crystal & symmetry & system & theory & remark & result \\
\hline
Zr$_2$InC & Cm, no. 8 & - & MACE-MPA-0 (machine-learned potential) & - & highest zone-center phonon frequency of the computed cell 528.3 cm⁻¹ \\
SrCuF$_4$ & I4/mcm, no. 140 & - & SevenNet-l3i5 (machine-learned potential) & - & highest zone-center phonon frequency of the computed cell 468.7 cm⁻¹ \\
Cu$_5$Ag & P2/m, no. 10 & - & EAM (force field) & - & highest zone-center phonon frequency of the computed cell 244.6 cm⁻¹ \\
InBiTa$_2$O$_8$ & P$\bar{1}$, no. 2 & - & r²SCAN & - & highest zone-center phonon frequency of the computed cell 871.9 cm⁻¹ \\
InGa$_4$PAs$_4$ & Cm, no. 8 & - & HSE06 & - & highest zone-center phonon frequency of the computed cell 353.7 cm⁻¹ \\
Rb$_2$V$_2$BrCl$_5$ & Amm2, no. 38 & - & r²SCAN & not the ground state; doubtful: the run may have ended in a false, metastable or unconverged electronic or spin state & highest zone-center phonon frequency of the computed cell 307.0 cm⁻¹; maximum site-projected spin moment 1.966 μ_B; mixing enthalpy with respect to P63/mmc RbVBr$_3$ and P63/mmc RbVCl$_3$ 15.50 meV/atom \\
CaRu$_2$S$_4$O$_2$ & C2, no. 5 & - & MACE-MPA-0 (machine-learned potential) & - & highest zone-center phonon frequency of the computed cell 469.6 cm⁻¹ \\
BaSrO$_8$ & C2, no. 5 & - & MACE-MPA-0 (machine-learned potential) & - & highest zone-center phonon frequency of the computed cell 1139 cm⁻¹; mixing enthalpy with respect to C2/c BaO$_4$ and C2/c SrO$_4$ 11.83 meV/atom \\
MgCd2Se2Te & Cm & - & r²SCAN & - & highest zone-center phonon frequency of the computed cell 302.1 cm⁻¹ \\
NiPt$_3$ & R$\bar{3}$m, no. 166 & - & r²SCAN & doubtful: the result may have an error that comes from the set-up or the analysis & highest zone-center phonon frequency of the computed cell 206.2 cm⁻¹ \\
Al$_2$GaPO$_7$ & Cm, no. 8 & - & r²SCAN & - & highest zone-center phonon frequency of the computed cell 1179 cm⁻¹; mixing enthalpy with respect to R3m Al$_3$PO$_7$ and R3m Ga$_3$PO$_7$ 2.172 meV/atom \\
MgHfO$_3$ & R3c, no. 161 & - & HSE06 & - & highest zone-center phonon frequency of the computed cell 767.1 cm⁻¹ \\
RbK3Cu4O4 & Imm2 & - & HSE12s & - & highest zone-center phonon frequency of the computed cell 632.9 cm⁻¹; mixing enthalpy with respect to Cmcm KCuO and Cmcm RbCuO 4.026 meV/atom \\
SrMgO2 & I41/amd & - & r²SCAN & - & highest zone-center phonon frequency of the computed cell 489.0 cm⁻¹ \\
La$_3$PbO$_2$ & Fmmm, no. 69 & - & SevenNet-0 (machine-learned potential) & - & highest zone-center phonon frequency of the computed cell 341.3 cm⁻¹ \\
Ta$_5$Ni & P2/m, no. 10 & - & EAM (force field) & - & highest zone-center phonon frequency of the computed cell 179.3 cm⁻¹ \\
Ge3P4 & P31c & - & GGA-PBEsol & - & highest zone-center phonon frequency of the computed cell 394.9 cm⁻¹ \\
LiFeF4 & Cmmm & +0.8% uniaxial strain along [100] & HSE06 & - & highest zone-center phonon frequency of the computed cell 543.7 cm⁻¹; maximum site-projected spin moment 4.228 μ_B; ΔE vs. the undeformed cell 0.357 meV/atom; uniaxial stress (tension positive) 1.277 GPa \\
RbKTl$_2$S$_2$ & Pm, no. 6 & - & r²SCAN & - & highest zone-center phonon frequency of the computed cell 222.0 cm⁻¹; mixing enthalpy with respect to P3m1 RbTlS and P3m1 KTlS 0.832 meV/atom \\
LaTeCl & Pmmn, no. 59 & - & rVV10 & - & highest zone-center phonon frequency of the computed cell 201.8 cm⁻¹ \\
Be$_3$SO$_2$ & Cmc2$_1$, no. 36 & - & r²SCAN & - & highest zone-center phonon frequency of the computed cell 762.7 cm⁻¹; mixing enthalpy with respect to P63mc BeO and P63mc BeS 216.3 meV/atom \\
Na5F4Br & I4/m & - & r²SCAN & - & highest zone-center phonon frequency of the computed cell 366.4 cm⁻¹ \\
Cu$_2$C$_4$N$_2$H$_4$IBr & P1, no. 1 & - & HSE06+D3 & - & highest zone-center phonon frequency of the computed cell 3206 cm⁻¹; mixing enthalpy with respect to P$\bar{1}$ CuC$_2$NH$_2$Br and P$\bar{1}$ CuC$_2$NH$_2$I 2.343 meV/atom \\
FeO & Cmcm, no. 63 & - & SevenNet-l3i5 (machine-learned potential) & doubtful: it relaxed to a cell whose proportions differ from the given one's by over 8% & highest zone-center phonon frequency of the computed cell 522.9 cm⁻¹ \\